Computed values

r²SCAN+SOC run on PtSiSb (Pbca, no. 61), point defect Pt_Sb⁰, vs. pure elements, 24 atoms/cell (remark: doubtful: it includes the strain energy of another functional's geometry) finished: formation energy = 1.59 eV
r2SCAN meta-GGA run on Be₂Zn₄SeTe₅ (Cm, no. 8), point defect Se_Te⁰ (site 2 of 5), vs. pure elements, 36 atoms/cell finished: formation energy = -0.65 eV